At the DFT-r2SCAN level, InAlO3 (C2/m) shows a net moment of 0.00 μB/atom.
According to DFT-r2SCAN, LaPd2Ga3 (P6/mmm) has a net moment of 0.00 μB/atom.
At the DFT-r2SCAN level, tetragonal Ba₂₄LaO₂₅ (No. 87) shows a net moment of 0.00 μB/atom.
According to r2SCAN+rVV10, tetragonal Ta₈InTe (No. 107) has a net moment of 0.00 μB/atom.
According to DFT-r2SCAN, triclinic KPt₇CuHgSi₈ (No. 1) has a net moment of 0.00 μB/atom.
At the r2SCAN+D4 level, rhombohedral Sc₃Bi₂Br₂ (No. 166) shows a net moment of 0.00 μB/atom.
At the HSE06+D3 level, rhombohedral indium fluoride (No. 167) shows a net moment of 0.00 μB/atom.
At the r2SCAN+U level, rhombohedral Ca₃V₅O₁₂ (No. 167) shows a net moment of 0.35 μB/atom.
At the r2SCAN+rVV10 level, YBi15O24 (Pm) shows a net moment of 0.00 μB/atom.
At the DFT-r2SCAN level, triclinic scandium(III) sulfide (No. 2) shows a net moment of 0.00 μB/atom.
According to DFT-HSE06, Cd2TeSe (Pna21) has a net moment of 0.00 μB/atom.
According to PBE0, Li4Sr3Si2N6 (C2/m) has a net moment of 0.00 μB/atom.